First-principles data

With r2SCAN on r2SCAN+rVV10 geometries, we obtain for a surface Ir atom (bonded to H and 9 Ir; level with the adsorbate-free surface's top heavy atom; one of 2 alike) beside reacted SiHMe3 (split into C3H9Si (on Ir) and H (on Ir)) on adsorbate-free Ir(111) (coverage 0.98 per nm²) (remark: other products may be lower) a ground-state partial charge on Ir from Bader analysis of -0.03 e and a final-state partial charge on Ir from Bader analysis, including the charge of the core hole of -0.19 e.